DFT-r2SCAN run on LuNi4Sn (F-43m) finished: Fermi-level DOS including spin-orbit effects = 0.71 per eV per atom
DFT-r2SCAN run on RhPtCuSn (F-43m) finished: plasma frequency ωp = 5.69 eV, Fermi velocity vF (rms) = 5.14 ×10⁵ m/s, interconnect figure of merit ρλ = 9.52 ×10⁻¹⁶ Ω m²